| compound | symmetry | case | method | remark | result | experiment |
|---|---|---|---|---|---|---|
| Nb1 O1 | Pm-3m | - | WC | - | density of states within about 0.2 eV of the Fermi level 0.380 states/eV per atom | - |
| A15 Mo | - | - | r2SCAN | - | density of states within about 0.2 eV of the Fermi level 0.515 states/eV per atom; shear modulus (Hill average) 101.4 GPa; Young's modulus (Hill average) 270.1 GPa; elastic constant C11 507.1 GPa; elastic constant C12 147.9 GPa; elastic constant C44 67.78 GPa | Mo (Im-3m): Young's modulus = 329 GPa (wire); Mo (bcc, Im-3m): shear modulus = 123 GPa |
| Hf2 O1 Ti2 | P4/mmm | - | r2SCAN | - | density of states within about 0.2 eV of the Fermi level 0.712 states/eV per atom | - |
| Ga1 Sc3 Zn2 | P-3m1 | - | PBEsol | - | density of states within about 0.2 eV of the Fermi level 0.796 states/eV per atom; shear modulus (Hill average) 48.96 GPa; Young's modulus (Hill average) 123.3 GPa; elastic constant C11 173.3 GPa; elastic constant C12 51.51 GPa; elastic constant C13 32.34 GPa | - |
| C1 O3 Rb1 | R-3c | -1.2% isotropic strain within the (11-20) plane | HSE06 | doubtful: the average over energy may be far from the value at the Fermi level itself, and can even change the other way | density of states within about 0.2 eV of the Fermi level 1.081 states/eV per atom | - |
| Pb1 Pt5 | Cmmm | constrained to the Pt5Ga lattice | PBEsol | - | density of states within about 0.2 eV of the Fermi level 0.841 states/eV per atom | - |
| Au1 C1 Cu1 Sc2 | P4/mmm | pressure: 4 GPa | r2SCAN | - | density of states within about 0.2 eV of the Fermi level 0.491 states/eV per atom | - |
| Bi3InO | Pm-3m | - | PBEsol | - | density of states within about 0.2 eV of the Fermi level 0.699 states/eV per atom | - |
| Au1 Ge1 Zn2 | P6_3/mmc | - | PBEsol | - | density of states within about 0.2 eV of the Fermi level 0.382 states/eV per atom | - |
| Cu1 La1 Sc2 | P4mm | - | r2SCAN | - | density of states within about 0.2 eV of the Fermi level 1.602 states/eV per atom; mean Fermi velocity 1.865 10⁵ m/s | - |
| ZrNbZn6 | P4/mmm | - | r2SCAN | - | density of states within about 0.2 eV of the Fermi level 0.481 states/eV per atom | - |
| Al2 Ti5 | C2/m | pressure: 6 GPa | LDA | - | density of states within about 0.2 eV of the Fermi level 1.045 states/eV per atom | - |